Simulation summary

Task: estimate the PET-OMat-S (machine-learned potential) result for MnFe6 (C2/m, monoclinic).
Answer: lowest optical phonon frequency at Γ (imaginary shown as negative) 165.0 cm-1

Task: estimate the DFT (PBE) result for InGaAlN3 (P3m1, trigonal).
Answer: lowest optical phonon frequency at Γ (imaginary shown as negative) 88.07 cm-1

Task: estimate the PET-OMat-S (machine-learned potential) result for HfTiVN3 (P3m1).
Answer: lowest optical phonon frequency at Γ (imaginary shown as negative) 121.1 cm-1

Task: estimate the PET-MAD-S 1.6 (machine-learned potential) result for AuCuIn8 (C222, orthorhombic).
Answer: lowest optical phonon frequency at Γ (imaginary shown as negative) 27.79 cm-1